First-principles data

Formula, Space group, Functional, DOS at E_F with SOC [per eV per atom]
monoclinic ordered K₁.₅Na₀.₅MgPb, "Pm, #6", r2SCAN meta-GGA, 0.014
monoclinic calcium tin nitride (Ca₂SnN), "P2₁/m, #11", r2SCAN meta-GGA, 0.19